Simulation summary

At the r2SCAN+U+rVV10 level, CrNbCl6 (C2) (remark: the magnetic order is undecided) shows a net magnetic moment of 0.62 μB per atom.